Computed values

r2SCAN on HSE06 geometries predicts that a pair made of a C-on-O substitution and interstitial H in β-gallium oxide in C2/m (charge 0, spin 1/2, on the O site with 3 Ga at a mean 1.91 Å, about Cs symmetry, nucleus: O with 4 Ga at 1.87 to 2.09 Å, 2.87 Å from the atom with the most spin, mean of 2 alike) (remark: this charge is never the stable one) has a ¹⁷O NQCC of -2.48 MHz and a spin density integrated over the atom's Voronoi cell of 0.029 electrons.
DFT-PBEsol gives wurtzite GaN doped with 8.33% Yb on the cation sites (fully relaxed, single Ga$_{44}$Yb$_4$N$_{48}$ SQS) (remark: not checked against measurements) a longitudinal acoustic velocity along c (open circuit) of 7.11 km/s.
DFT-r2SCAN predicts that wurtzite GaN with Be on 25% of the cation sites and Hf on 25% of the cation sites (stress-free, one quasi-random Ga24Be12Hf12N48 cell) (remark: the same calculation in r2SCAN+rVV10 missed its lab check) has a high-frequency relative permittivity ε$_∞$ perpendicular to c of 5.82 and an electronic contribution-only relative permittivity ε$_∞$,33, 3 ∥ c of 6.02.
r2SCAN+rVV10 predicts that Zr-substituted wurtzite GaN (cation-site fraction 18.8%) with compensating cation vacancies (cation-site fraction 6.25%) (fully relaxed, single Ga$_{36}$Zr$_9$N$_{48}$ SQS) has a mean Bader charge on Ga atoms of 1.66 e, a mean Bader charge on Zr atoms of 2.32 e and a mean Bader charge on N atoms of -1.68 e.
DFT-r2SCAN predicts that an In atom (bonded to 5 O; to 6 O without the defect; 3.88 Å from the defect) at an O vacancy holding two H (charge 0; as two H on metals; the missing O was bonded to 3 In and 1 Zn; nearest metals In at 1.9 Å, In at 2.5 Å, In at 2.5 Å, Zn at 2.6 Å and In at 3.6 Å) in amorphous indium gallium zinc oxide with an atomic ratio of In:Ga:Zn = 5:1:3 (remark: not checked against measurements; a learned potential made the glass; with the core hole its sign may differ) has an In 1s binding energy shift in the initial-state approximation, relative to the In mean in the pristine film of -0.37 eV and an In 1s binding energy shift in the initial-state approximation, relative to the same atom without the defect of -0.41 eV.
DFT-HSE06 gives monoclinic P21/c Hf$_{0.5}$Zr$_{0.5}$O$_2$ with 9.38% cation-site Ni doping and 4.69% of O sites vacant for charge compensation (fully relaxed, single Zr$_{15}$Hf$_{14}$Ni$_3$O$_{61}$ SQS) (remark: not checked against measurements) a tr(ε$_∞$)/3 of 4.29.
DFT-r2SCAN predicts that NaSnS2 in R-3m (r2SCAN structure) (remark: the lattice has imaginary phonons at 295 K in one or more functionals) has a G/A (ballistic) across (0001) of 0.255 ×10¹⁵ S/m², a G/A (ballistic) across (10$\bar{1}$0) of 0.416 ×10¹⁵ S/m², a G/A (ballistic) across (11$\bar{2}$0) of 0.419 ×10¹⁵ S/m² and a G/A (ballistic) across (10$\bar{1}$1) of 0.409 ×10¹⁵ S/m².
scalar-relativistic r2SCAN predicts that an isolated pair of neutral Co and In atoms (lowest electronic state found, the interaction energy over the bare nuclei's repulsion) (remark: not checked against measurements) has a V(r)/[Z₁Z₂e²/(4πε₀r)] at a separation of 0.7 Å of 0.0224, a V(r)/[Z₁Z₂e²/(4πε₀r)] at a separation of 0.8 Å of 0.0156 and a V(r)/[Z₁Z₂e²/(4πε₀r)] at a separation of 0.9 Å of 0.0111.
r2SCAN+rVV10 predicts that single Li atom on freestanding 1H-phase MoSe$_2$ monolayer with both Se atoms removed from each of two neighbouring columns (at the saddle point for penetration through the sheet) has an atom-to-midplane distance of the sheet of 0.00 Å, an electrons lost by Li according to Bader charge analysis of 0.85 e, a shortest Li-Mo distance of 2.38 Å and an energy required to deform the sheet of 0.49 eV.
B2GP-PLYP-D3(BJ)//ωB97X-D3(BJ) gives the gas-phase dissociation borazine → H5B3N3 (SMILES [B]1NBNBN1) + H (remark: not checked against measurements) a bond cleavage energy at 0 K of 4.53 eV.
PBE0-D3(BJ)//ωB97X-D3(BJ) gives the gas-phase dissociation Al(iPr)Cl → AlCl + iPr (remark: not checked against measurements) a bond cleavage energy at 0 K of 1.12 eV.
r2SCAN+rVV10 with HSE06 band edges gives interstitial Cr in 2H-WSe2 in P63/mmc (remark: a lower state may be missing; a further charge may be stable) a lowest stable net charge of 0.00 e.
transition-state theory on r2SCAN+rVV10 gives HfCl4 adsorbed on a full inhibitor layer of butanethiol (bound by BuSH → C4H9S* + H*; 2.5 per nm²) on clean TiC (100) facet (lateral cell area 1.21 nm², under 10 Pa of gas) (remark: not checked against measurements; with estimated vibrations) a log10 of the fractional coverage of physisorbed or chemisorbed intact molecules in equilibrium with the gas at 250 °C, not counting reactions of 0.0.
DFT-r2SCAN gives Lu$_3$Pt$_4$ in R$\bar{3}$ (r2SCAN-relaxed structure) a G/A (ballistic) across (0001) of 0.322 ×10¹⁵ S/m², a G/A (ballistic) across (10$\bar{1}$0) of 0.295 ×10¹⁵ S/m², a G/A (ballistic) across (11$\bar{2}$0) of 0.296 ×10¹⁵ S/m² and a G/A (ballistic) across (10$\bar{1}$1) of 0.319 ×10¹⁵ S/m².
ωB97M(2)//PBE0-D3(BJ) gives the gas-phase reaction GeMe2(NH2)2 → GeMe2(NH2) + NH2 (remark: not checked against measurements) a BDE at 298 K of 373.2 kJ/mol.
DFT-PBEsol predicts that wurtzite GaN doped with 33.3% In on the cation sites ((0001) film, -2% biaxial strain, one Ga$_{32}$In$_{16}$N$_{48}$ SQS) (remark: the same calculation in r2SCAN+rVV10 missed its lab check) has a high-frequency relative permittivity ε$_∞$ perpendicular to c of 6.68 and an electronic contribution-only relative permittivity ε$_∞$,33, 3 ∥ c of 7.04.
DFT-r2SCAN gives P substituting for Co at the coincidence interface of Si-terminated CoSi2(111) with Ti(0001) (0.86 nm² of interface per solute atom, supercell with 7:12 surface cells, rotation angle 10.9°, in-plane strains in Ti of -2.2% and -2.2%) (remark: not checked against measurements; an idealized interface, with no sites tried inside the Ti; the partner has distorted; the host has moments that may be an artifact; the interface was relaxed in a higher electronic state) a lowest segregation energy, referenced to a substitutional site in bulk CoSi$_2$ (negative values favour segregation) of -0.05 eV.
DFT-PBEsol predicts that P substituting for Al at the coincidence interface of Al3Sc(111) with Ta-terminated WC-type TaN(0001) (one solute atom per 0.87 nm², matched at 1:4 surface cells, rotated by 0°, TaN strained by -1.6% and -1.6%) (remark: the same calculation in r2SCAN missed its lab check; an idealized interface, with no sites tried inside the TaN; the conductor would break within itself first) has a change in Griffith work of interfacial separation per solute atom (Rice-Wang, negative if embrittling), solute on the TaN fracture surface of -0.93 eV.
DFT-r2SCAN gives an O atom (neighbours In at 2.17 Å (which has 6 O), In at 2.18 Å (6 O), In at 2.20 Å (5 O), In at 2.24 Å (4 O); 3.14 Å from the defect) at an O vacancy holding one H (charge -1; as H on metal; the missing O was bonded to 4 In; nearest metals In at 2.1 Å, In at 2.3 Å, In at 2.3 Å, In at 2.6 Å and Ga at 3.1 Å) in amorphous InGaO_x (In/Ga = 1/1) (remark: such values missed their lab check; a learned potential made the glass; it may ionize in a larger cell; metals trap two of the electrons, and in HSE06 such forms are almost never as stable as charge +1) a ¹⁷O quadrupole coupling C_Q (eQV_zz/h) of -1.53 MHz and an EFG asymmetry parameter η of 0.65.
DFT-r2SCAN predicts that an isolated Zn atom dissolved in a-SiOC (9% C, no H) (q = 0, cell-to-cell mean) (remark: not checked against measurements; the glass is a bond-switching model; a lower path may be missing) has a migration barrier over 10 Å from the lowest-energy site of 1.61 eV.
DFT-r2SCAN predicts that a Ga atom (bonded to 4 O; 3.10 Å from the defect) at interstitial H (charge +1; as a hydroxyl; nearest metals Zn at 2.4 Å, In at 2.6 Å, In at 2.7 Å, Zn at 2.9 Å and Zn at 3.0 Å) in amorphous InGaZnO$_4$ cooled from the melt at 3 K/ps (remark: not checked against measurements; a learned potential made the glass; without the cell's charged background, about 0.2 eV higher per unit of positive charge; with the core hole its sign may differ) has a Ga 1s binding energy shift in the initial-state approximation, relative to the Ga mean in the pristine film of 0.12 eV and a Ga 1s binding energy shift in the initial-state approximation, relative to the same atom without the defect of 0.12 eV.
r2SCAN-D4//ωB97X-D3(BJ) gives the SbO$_2$ + Cl⁺ + 2e⁻ channel in the electron ionization of gas-phase SbO$_2$Cl (remark: not checked against measurements) a thermochemical threshold E$_{th}$(0 K) of 15.58 eV.
DFT-PBEsol gives In_4 cluster on α-cristobalite SiO$_2$(101) with 4.9 single silanols per nm² (most stable structure located, not reacted with the substrate) (remark: the same calculation in r2SCAN+rVV10 missed its lab check; a larger cell may hold a lower, longer shape; the flat form isn't level) an energy gain per atom on clustering of isolated adatoms (positive if clustering is favourable) of 0.92 eV, an E$_b$/n relative to isolated gas-phase atoms (positive = bound) of 1.52 eV and a dissociation energy into adsorbed 2-atom and 2-atom clusters of 2.06 eV.
CCSD(T)//ωB97X-D3(BJ) predicts that the reaction BF(NH$_3$)(g) + e⁻ → BF(g) + NH$_3$⁺(g) + 2e⁻ (remark: not checked against measurements) has a thermochemical threshold E$_{th}$(0 K) of 10.16 eV.